Calculated properties

With r²SCAN+SOC, we obtain for CaNb2O21P6 in C2/m, #12 a valence spin splitting of 0.00 meV, a valence spin splitting coefficient α of 0.00 eV Å, a conduction spin splitting of 0.00 meV and a conduction spin splitting coefficient α of 0.00 eV Å.

Calculations on La12Co6Cu in Im-3 with r2SCAN yield a density of 6.70 g/cm³.

With r2SCAN, we obtain for N3O2Zr8 in C2/m, #12 a mean Bader charge (Zr) of 1.09 e, a mean Bader charge (O) of -1.49 e and a mean Bader charge (N) of -1.91 e.

Calculations on CsPdH2 in Cmcm with r2SCAN yield a mean Bader basin volume (Cs) of 42.1 Å³, a mean Bader basin volume (Pd) of 27.4 Å³ and a mean Bader basin volume (H) of 8.8 Å³.